Computed values

low-density amorphous InGaZnO4 (5.53 g/cm³), O atom (bonded to 2 Ga and 1 Zn; 3.26 Å from the defect) at an O vacancy holding one H (charge +1; as H on metal; the missing O was bonded to 1 In, 1 Ga and 1 Zn; nearest metals Ga at 1.7 Å, Zn at 2.0 Å, In at 2.3 Å, Ga at 2.8 Å and Ga at 3.3 Å)
functional: HSE06 on r2SCAN geometries
remark: such values missed their lab check; a learned potential made the glass; includes a lasting rearrangement of the glass; the sign means little, as η is near 1
quadrupole coupling C_Q of ¹⁷O: -4.73 MHz

amorphous In2O3 (a-In2O3), O atom (bonded to 3 In; 2.81 Å from the defect) at interstitial H (charge -1; as H on metal; nearest metals In at 1.8 Å, In at 1.9 Å, In at 3.2 Å, In at 3.3 Å and In at 3.4 Å)
functional: r²SCAN
remark: such values missed their lab check; a learned potential made the glass; usually not the lowest form at this charge; includes a lasting rearrangement of the glass
quadrupole coupling C_Q of ¹⁷O: 4.47 MHz
field-gradient asymmetry η: 0.46

amorphous multicomponent oxide with In, Ga and Zn cations in a mole ratio of 4:1:1, O atom (bonded to 3 In at 2.06 to 2.09 Å), undefected host, quenched structure no. 3
functional: HSE06 on r2SCAN geometries
remark: such values missed their lab check; a learned potential made the glass
quadrupole coupling C_Q of ¹⁷O: 5.41 MHz